Calculations on FeW2O6 (space group Immm) with r²SCAN yield an atomic volume of 12 Å³ per atom.